Simulation summary

With RPBE, we obtain for Rh-substituting Cl at the [001] symmetric tilt Σ5 (310) grain boundary in CsCl-type RhAl (0.84 nm² per solute atom) (remark: not checked against measurements) a Rice-Wang change in cleavage work per impurity atom (negative when embrittling), impurity left in place on cleavage of -3.94 eV.

Calculations on Cl_Si at the (110) twin boundary of MnP-type NiSi (0.68 nm² per solute atom) with PBEsol (remark: not checked against measurements; the fracture surfaces are metastable) yield a Rice-Wang strengthening energy per solute atom (positive = strengthening, negative = embrittling), solute in its most stable site on either fracture surface of -3.68 eV.

With RPBE, we obtain for Ta at the Σ3 (112)[1$\bar{1}$0] symmetric tilt grain boundary of bcc Mo (0.73 nm² per solute atom) (remark: only its sign in r2SCAN was checked against measurements) a Rice-Wang change in cleavage work per impurity atom (negative when embrittling), impurity left in place on cleavage of 0.19 eV.

Calculations on S substituting for Co at the coincidence interface of B20 CoSi(001) with Ta-terminated WC-type TaN(0001) (1 solute per 1.54 nm², 8:21 surface unit cell match, twist angle 0°, TaN strain -0.5% and -1.5%) with r2SCAN (remark: this method missed its lab check; an idealized interface, with no sites tried inside the TaN; the host has moments that may be an artifact; the interface was relaxed in a higher electronic state; a lower, rearranged form on a fracture surface isn't counted; the conductor would break within itself first) yield a Rice-Wang strengthening energy per solute atom (positive = strengthening, negative = embrittling), solute remaining on the CoSi surface of -2.17 eV and a W$_{sep}$(segregated) − W$_{sep}$(clean) per unit area, solute on the CoSi fracture surface of -0.23 J/m2.

With RPBE, we obtain for NiAl (CsCl prototype), Σ3 (112)[1$\bar{1}$0] symmetric tilt grain boundary, Ti on Ni site (0.80 nm² per solute atom) (remark: not checked against measurements) a Rice-Wang strengthening energy per solute atom (positive = strengthening, negative = embrittling), solute in its most stable site on either fracture surface of -0.18 eV.

With r2SCAN, we obtain for RuAl (CsCl prototype), Σ3 (112)[1$\bar{1}$0] symmetric tilt grain boundary, Zn on Ru site (0.87 nm² per solute atom) (remark: not checked against measurements; the host has moments that may be an artifact) a Rice-Wang strengthening energy per solute atom (positive = strengthening, negative = embrittling), solute in its most stable site on either fracture surface of -1.19 eV, a ΔW$_{sep}$ (solute at its lowest-energy fracture-surface site) of -0.22 J/m2 and an E$_{seg}$^FS (substitutional in bulk RuAl → lowest-energy site on either fracture surface, negative = bound) of -1.51 eV.

Calculations on Ga at the Σ5 (210)[001] symmetric tilt grain boundary in fcc Al (one solute atom per 0.89 nm²) with r2SCAN (remark: only its sign was checked against measurements) yield a Rice-Wang strengthening energy per solute atom (positive = strengthening, negative = embrittling), solute in its most stable site on either fracture surface of -0.27 eV and a ΔW$_{sep}$ (solute at its lowest-energy fracture-surface site) of -0.05 J/m2.

With PBEsol, we obtain for Mn substituting for Al at the Σ5 (310)[001] symmetric tilt grain boundary in θ-CuAl2 (one solute atom per 0.91 nm²) (remark: not checked against measurements) a Rice-Wang strengthening energy per solute atom (positive = strengthening, negative = embrittling), solute in its most stable site on either fracture surface of 0.15 eV.

Calculations on interstitial O at the coincidence interface of NiAl(110) with two sheets of graphene (one solute atom per 1.04 nm², matched at 9:20 surface cells, rotated by 30°, graphene strained by 0.8% and -1.2%) with rev-vdW-DF2 (remark: the same calculation in r2SCAN missed its lab check; an idealized interface, with no sites tried inside the graphene) yield a change in work of separation per solute atom (Rice-Wang model, solute left on the graphene surface, negative for embrittlement) of 3.99 eV.

Calculations on interstitial C at the metastable form of the coincidence interface of C54 TiSi2(001) with N-terminated wurtzite AlN(000-1) (one solute atom per 0.79 nm², matched at 4:9 surface cells, rotated by 0.1°, AlN strained by 2.5% and 1.9%, with a the shortest axis and c the longest) with RPBE (remark: the same calculation in r2SCAN missed its lab check; an idealized interface, with no sites tried inside the AlN; the clean interface may be only metastable; the fracture surfaces are metastable; the conductor would break within itself first) yield a Rice-Wang strengthening energy per solute atom (positive = strengthening, negative = embrittling), solute remaining on the TiSi$_{2}$ surface of -0.45 eV.

Calculations on titanium at the coincidence-site-lattice interface between copper (111) and titanium-terminated TiN(111) (1 solute per 0.66 nm², 4:3 surface unit cell match, twist angle 30°, TiN strain -2.4% and -2.4%) with RPBE (remark: the same calculation in r2SCAN missed its lab check; an idealized interface, with no sites tried inside the TiN; the conductor would break within itself first) yield a Rice-Wang strengthening energy per solute atom (positive = strengthening, negative = embrittling), solute remaining on the TiN surface of 0.87 eV.

Calculations on interstitial N at the coincidence interface of Al3Sc(111) with two sheets of graphene (a single solute atom per 0.87 nm², 3:16 in-plane cell ratio, misoriented by 30°, graphene strained 1.8%/1.8%) with RPBE+D4 (remark: the same calculation in r2SCAN missed its lab check; an idealized interface, with no sites tried inside the graphene) yield a Rice-Wang strengthening energy per solute atom (positive = strengthening, negative = embrittling), solute remaining on the Al$_{3}$Sc surface of 0.00 eV.

Calculations on Al_Si at the CoSi$_{2}$(111)/Ru(0001) coincidence interface (Si-terminated CoSi$_{2}$) (one solute per 0.86 nm² of interface, lattice-matched at 7:13 surface cells with a 5.2° twist, mismatch strain of 2% and 2% taken up by Ru) with RPBE (remark: the same calculation in r2SCAN missed its lab check; an idealized interface, with no sites tried inside the Ru; the conductor would break within itself first) yield a Rice-Wang strengthening energy per solute atom (positive = strengthening, negative = embrittling), solute remaining on the CoSi$_{2}$ surface of 0.24 eV.

Calculations on interstitial B at the coincidence interface of NiAl(110) with bcc Ta(110) (one solute atom per 0.70 nm², matched at 2:3 surface cells, rotated by 0°, Ta strained by 0.1% and 0.1%) with PBEsol (remark: the same calculation in r2SCAN missed its lab check; an idealized interface, with no sites tried inside the Ta; the conductor would break within itself first) yield a Rice-Wang strengthening energy per solute atom (positive = strengthening, negative = embrittling), solute remaining on the NiAl surface of 1.92 eV.

With PBEsol, we obtain for S substituting for Al at the coincidence interface of Al$_{3}$Sc(111) with N-terminated TiN(111) (1 solute per 0.87 nm², 1:4 surface unit cell match, twist angle 0°, TiN strain -3.4% and -3.4%) (remark: the same calculation in r2SCAN missed its lab check; an idealized interface, with no sites tried inside the TiN; the conductor would break within itself first) a Rice-Wang strengthening energy per solute atom (positive = strengthening, negative = embrittling), solute remaining on the Al$_{3}$Sc surface of -1.25 eV.

With r2SCAN, we obtain for interstitial C at the coincidence interface of Al-terminated θ-CuAl2(001) with TiN(001) (1 solute per 0.72 nm², 1:4 surface unit cell match, twist angle 0°, TiN strain 0.3% and 0.3%) (remark: this method missed its lab check; an idealized interface, with no sites tried inside the TiN) a Rice-Wang strengthening energy per solute atom (positive = strengthening, negative = embrittling), solute remaining on the CuAl$_{2}$ surface of -0.16 eV and a W$_{sep}$(segregated) − W$_{sep}$(clean) per unit area, solute on the CuAl$_{2}$ fracture surface of -0.04 J/m2.